A free-standing 0.67 nm thick (0001) film of hexagonal Re (P6₃/mmc) (3-monolayer film, J ∥ [112̄0], 300 K) was studied in PBEsol on rescaled r2SCAN geometries (remark: not checked against measurements), where its ballistic-limit G/W (chemical potential shift Δμ = -0.2 eV) equals 14.3 G₀/nm, its ballistic-limit G/W (chemical potential shift Δμ = -0.1 eV) equals 15.2 G₀/nm, its ballistic-limit G/W (chemical potential shift Δμ = +0.1 eV) equals 14.5 G₀/nm and its ballistic-limit G/W (chemical potential shift Δμ = +0.2 eV) equals 13.2 G₀/nm.
Within DFT-r2SCAN, an O atom (bonded to 1 In, 1 Ga and 1 Zn; 3.67 Å from the defect) at an O vacancy with one H 2.3 Å away (charge -1; as H on metal; the missing O was bonded to 2 In and 1 Ga; the metals nearest to the vacant site are Ga at 1.4 Å, In at 1.8 Å, In at 2.2 Å, Ga at 3.3 Å and Zn at 3.5 Å) in a-InGaZnO₄ obtained at a quenching rate of 3 K ps⁻¹ (remark: such values missed their lab check; a learned potential made the glass; metals trap two of the electrons, and in HSE06 such forms are almost never as stable as charge +1) is found to have a ¹⁷O quadrupolar coupling constant C_Q of 5.66 MHz and an EFG asymmetry parameter η of 0.52.
gaseous W(O)Et4⁻ (doublet, anion of: tetraethyloxotungsten) was studied in ωB97X-D3(BJ), where its R_W–O equals 1.711 Å, its distance from the W centre to the nearest ligand C atom equals 2.200 Å, its longest center-to-ligand W–C distance equals 2.221 Å, its θ_min(C–W–C) equals 82 degrees, its max. bond angle C-W-C equals 145 degrees and its θ_min(C–W–O) equals 107 degrees.
A defect pair of a substitutional fluorine impurity at the oxygen site and a substitutional yttrium impurity at the hafnium site in hafnon (HfO₄Si) (charge +1, spin 1/2, about Cs symmetry, nucleus: Si with 4 O at 1.60 to 1.69 Å, 1.69 Å from the atom with the most spin) was studied in r2SCAN on HSE06 geometries (remark: the isotropic part lacks core polarization), where its A_iso(²⁹Si) equals 22.4 MHz and its ²⁹Si dipolar hyperfine coupling T (A∥ = a_iso + 2T) equals 0.58 MHz.
Within r2SCAN on HSE06 geometries, a defect pair of a magnesium substitutional and a sulfur substitutional in diamond (C) (charge -1, spin 1/2, about Cs symmetry, nucleus: S with 3 C at 1.71 to 1.84 Å and 1 Mg at 2.12 Å, part of the defect and with the most spin) (remark: this charge is never the stable one; probably depends on the cell's size; the isotropic part lacks core polarization) is found to have an A_iso(³³S) of 25.7 MHz and a b(³³S) [A∥ = a + 2b] of 21.1 MHz.
Within HSE06 ΔSCF on r2SCAN+rVV10 geometries, a surface O atom (bonded to 2 Hf; 0.2 Å below the adsorbate-free surface's top heavy atom) beside intact adsorbed Hf(NMe2)4 on clean m-HfO₂(001) (adsorption density 0.95 nm⁻²) (remark: its lab check passed, but had no case like this; the surface is metastable, as it has a lower form; partly dissociated, with a bond stretched by over 18%; includes a rearrangement of the slab) is found to have a binding energy Eb of the oxygen 1s level with respect to the vacuum level of the surface without adsorbates (calibrated to one measured line) of 534.95 eV and a ΔBE(O 1s) vs. the substrate peak of -1.09 eV.
an As atom with a dangling bond and two back bonds to Ga near the boundary between Al₂O₃ and As-terminated (001) GaAs (0.7 Å into the GaAs from interface 1, the upper As-terminated (001) face of GaAs against Al2O3, total charge 0, reaction: among the atoms of As• + NH3, a step that breaks As-As, Al-N and N-H and forms As-N, As-H and Al-N) was studied in r2SCAN+rVV10 + transition-state theory with a kT/h prefactor (remark: one path at one site in one model; a more direct path may be much lower; not checked against measurements), where its base-10 logarithm of the zero-point-corrected forward rate in s⁻¹ at 125 °C equals -16.8, its base-10 logarithm of the zero-point-corrected forward rate in s⁻¹ at 400 °C equals -4.4, its log10 of the ZPE-corrected reverse rate constant in s⁻¹ at 125 °C equals -9.0 and its log10 of the ZPE-corrected reverse rate constant in s⁻¹ at 400 °C equals 0.2.
Within DFT-r2SCAN, an O atom (bonded to 3 In; 2.97 Å from the defect) at an O vacancy holding one H (charge -1; as H on metal; the missing O was bonded to 2 In and 2 Zn; nearest metals Zn at 2.1 Å, Zn at 2.2 Å, In at 2.5 Å, In at 2.5 Å and In at 3.2 Å) in amorphous ternary oxide containing indium and zinc in a mole ratio of 2 to 1 (remark: not checked against measurements; a learned potential made the glass; the structure isn't a minimum in HSE06; it may ionize in a larger cell; metals trap two of the electrons, and in HSE06 such forms are almost never as stable as charge +1; includes a lasting rearrangement of the glass; without the cell's charged background, about 0.2 eV higher per unit of positive charge; with the core hole its sign may differ) is found to have an initial-state O 1s core-level binding energy shift relative to the O average in the defect-free film of 0.03 eV and an initial-state ΔBE(O 1s) vs. the same atom without the defect of 0.07 eV.
Within rev-vdW-DF2, an ordered monolayer of the carboxylic acid C7H6O2 (R-COOH → RCOO* + ½ H2, R = phenyl) on uncoated θ-TaN(0001) whose outermost layer is Ta (3.84 molecules/nm², 2 per cell) (remark: this kind of calculation missed its lab check; a carboxylate has bent over, and binds through its carbon too; a ring has leant over, and binds through its carbons) is found to have a film thickness from the topmost atom of the uncoated substrate to the topmost atom of the monolayer, ignoring hydrogen of 5.3 Å.
Within PBE0-D3(BJ)/SMD//B3LYP-D4, the aqueous cleavage of the Ge-O bond of Ge(GeH3)2(OH)-OGeH3 (a cluster model of germanium's native oxide) by F⁻ (with 3 extra explicit water molecules and 1 M etchant, via an associative route) (remark: this method missed its lab check) is found to have an overall free-energy barrier ΔG‡ (25 °C, largest climb from the reactants or any earlier minimum) of 76.0 kJ mol⁻¹ and a log10 of the Eyring rate constant per bond (s⁻¹) at 25 °C and 1 M etchant of -0.5.
Al-substituted Zn₀.₆₇Mg₀.₃₃O in the zinc blende structure, 12.5% of cation sites, charge-balanced by empty cation sites (6.25% of cation sites) (stress-free, Zn₂₃Mg₁₆Al₆O₄₈ SQS supercell, one configuration) was studied in r2SCAN+rVV10, where its cell volume per cation equals 22.95 Å³.
Within PBE0-D3(BJ) on r2SCAN+rVV10 geometries, the reaction Ti-O + HCl → Ti-Cl + H-O of one molecule with one Ti-O bond in TiO₂ with an amorphous structure (attack at the Ti of one TiO6 unit, 2.03 Å bond taken as typical, leaving O shared by 3 Ti at 107° and 118° to this bond) (remark: a learned potential made the glass; the molecule splits at another bond first) is found to have a calculated Γ-point band gap of the product supercell of 4.69 eV.
An O atom (bonded to 3 Ga at 1.84 to 1.99 Å) in amorphous ternary oxide containing gallium and zinc in a mole ratio of 5 to 1 (no defects, quench #7) was studied in HSE06 on r2SCAN geometries (remark: such values missed their lab check; a learned potential made the glass), where its ¹⁷O quadrupolar coupling constant C_Q equals 5.40 MHz.
Within rev-vdW-DF2, HCOOH(ads) → CHOH(ads) + O(ads) on Mo(110) at a (CH₃)₃CN precoverage of 1.7 nm⁻² (in-plane cell area 1.75 nm²) (remark: this method missed its lab check on clean surfaces' barriers; any barrier to entering the layer is left out) is found to have a transition-state level on the energy profile, with the gas-phase reactant as zero of -1.33 eV.
Within PBEsol on r2SCAN geometries, lanthanum interstitial in amorphous Ta₄₀W₃₅Si₂₅ (initial guess: largest voids, structure relaxed, mean across sites) (remark: the same calculation in r2SCAN missed its lab check; a learned potential made the glass; the glass settled further at some sites; single hops understate the barrier to diffusion) is found to have a migration barrier of the lowest-energy single hop, relative to its starting site of 3.06 eV and an E_sol(TS) of the lowest-barrier hop, ref. bulk La of 5.98 eV.
Within r2SCAN+rVV10, Li and V co-doped wurtzite AlN (8.33% and 8.33% of cation sites, respectively) (stress-free, single Al₄₀Li₄V₄N₄₈ special quasirandom structure, collective polarization reversal through the hexagonal-BN-like intermediate) is found to have a cell volume per cation at the saddle point of 19.89 Å³ and a c/a ratio at the saddle point of 1.322.
an initially adsorbate-free β-Si₃N₄(0001) surface in a rearranged configuration, with N atoms replaced at an areal density of 4.0 nm⁻², each by 3 Br (surface area of 1.50 nm² per cell) was studied in r2SCAN+rVV10 (remark: a rebuilt layer, which a real surface needn't reach; from a provisional projection), where its ⟨ICOHP⟩ of intact Si–N back bonds, before modification, surface Si sites taking up 1 added Br equals -7.69 eV and its final-state average ICOHP of the unbroken back bonds to N of surface Si atoms having 1 added Br neighbors equals -7.98 eV.
Within B2GP-PLYP-D3(BJ)//ωB97X-D3(BJ), the gas-phase dissociative ionization e⁻ + Cr(CO)4(PMe3) → Cr(CO)3(PMe3) + CO⁺ + 2 e⁻ (remark: not checked against measurements) is found to have a thermodynamic threshold energy at 0 K of 15.97 eV.
A defect pair of a substitutional tin impurity at the indium site and a vacancy on the phosphorus sublattice in ZB InP (energetically preferred configuration in each charge state) was studied in DFT-HSE06, where its (+2/0) charge transition level above the VBM at -1.5% hydrostatic volume change equals 0.718 eV, its (+2/0) charge transition level above the VBM at +1.5% hydrostatic volume change equals 0.853 eV, its defect level (+2/0) above Ev with +2% biaxial strain in the (001) plane, in the energetically preferred orientation equals 0.705 eV, its thermodynamic transition level (+2/0) relative to the valence band maximum, uniaxial stress along [110] giving -1% strain, energetically preferred orientation equals 0.668 eV and its thermodynamic transition level (+2/0) relative to the valence band maximum, uniaxial stress along [110] giving +1% strain, energetically preferred orientation equals 0.752 eV.
Within rev-vdW-DF2 with HSE06 band edges, interstitial O in Ga7AlAs8 (F-43m) (an ordered alloy, with the pure elements as reservoirs) (remark: a lower state may be missing; not checked against measurements) is found to have a defect formation energy at mid-gap of -1.57 eV and a ground-state defect charge for EF − EV = Eg/2 of 0.00 e.
Within r2SCAN ΔSCF on HSE06 geometries, an O atom (bonded to 3 Al at 1.79 to 1.84 Å; 5.2 Å from the defect's centre; 3.1 Å into the amorphous Al2O3 from the interface at the Ga face (0001) of GaN) at an O vacancy (charge +2; 1.1 Å into the amorphous Al2O3 from the interface at the Ga face (0001) of GaN) in a stack of Al₂O₃ on (0001) GaN (remark: atoms' shifts narrowly missed their lab check; one small model of the interface; the glass has partly ordered; includes a wider rearrangement of the stack) is found to have an O 1s chemical shift relative to the same atom in the absence of the defect of 0.93 eV.
Within transition-state theory on ωB97M-V//r2SCAN+rVV10 with a CCSD(T) cluster correction, the etch step (*O)3Si(OH) + HF(g) + NH3(g) → (*O)2SiF(OH) + *OH + NH3(g) (HF breaking the Si-O back bond, with NH3 as the proton's relay) on amorphous SiO2 with 4.1 OH per nm² (at a site where one Si atom starts bonded to O at 1.59, O at 1.61, O at 1.64, O at 1.65 Å, 1.45 nm² cell) (remark: r2SCAN+rVV10 missed its lab check on barriers; one patch of a glass that a learned potential made; one site of one small amorphous model; the surface is metastable, as it has a lower form) is found to have a log10 of the rate constant (s⁻¹) from the adsorbed state at 25 °C of -1.0, a log10 of the rate constant (s⁻¹) from the adsorbed state at 250 °C of 4.8 and a log10 of the rate constant (s⁻¹) from the adsorbed state at 600 °C of 7.8.
A defect pair of a substitutional sulfur impurity at the nitrogen site and a substitutional zirconium impurity at the aluminum site in w-AlN (charge 0, spin 1, about C3v symmetry, nucleus: Al with 4 N at 1.89 to 1.92 Å, 4.38 Å from the atom with the most spin) was studied in DD-PBE0 on HSE06 geometries (remark: the isotropic part lacks core polarization), where its isotropic ²⁷Al HFCC equals -2.59 MHz and its axial part b of the aluminum-27 hyperfine interaction (A∥ = A_iso + 2b) equals -0.12 MHz.
Within DFT-r2SCAN, vacancy-mediated migration of silver in tetragonal N₂TaTi (I4₁/amd) (ordered compound, not a random alloy, X_N–V_N pair (X = migrating atom)) (remark: this method missed its lab check) is found to have an activation energy of diffusion at a fixed vacancy concentration of 2.57 eV.